First-principles data

HfSi2 (Cmcm), unsupported nanowire of diameter 0.92 nm with its axis along [001], made, 15 atoms per unit cell, composition Hf5Si10, T = 300 K, transport along the wire axis / RPBE on rescaled r²SCAN geometries (remark: not checked against measurements; partly reconstructed from the ideal cut) / ballistic conductance (Fermi level shifted by -0.2 eV): 3.66 G₀ / ballistic conductance (Fermi level shifted by -0.1 eV): 3.18 G₀ / ballistic conductance (Fermi level shifted by +0.1 eV): 2.88 G₀ / ballistic conductance (Fermi level shifted by +0.2 eV): 2.42 G₀
TaC (Fm-3m), free-standing 0.76 nm diameter [100] nanowire, 18 atoms per repeat, as Ta9C9, 300 K, current along the wire / DFT (r2SCAN) (remark: not checked against measurements) / ballistic conductance (Fermi level shifted by -0.2 eV): 6.24 G₀ / ballistic conductance (Fermi level shifted by -0.1 eV): 5.45 G₀ / ballistic conductance (Fermi level shifted by +0.1 eV): 5.00 G₀ / ballistic conductance (Fermi level shifted by +0.2 eV): 5.02 G₀